Simulation summary

HSE06 (relaxed in HSE06) + transition-state theory with r2SCAN prefactors run on O vacancy in low-density a-InGaZnO4 (density 5.53 g/cm³), sample #5, 168 atoms (remark: a learned potential made the glass; not checked against measurements; corrected for the glass's own relaxation) finished: Arrhenius Ea of defect diffusivity D, charge +2, 100–400 °C = 1.44 eV, log10 D0 (cm²/s), q = +2, 100–400 °C = -1.6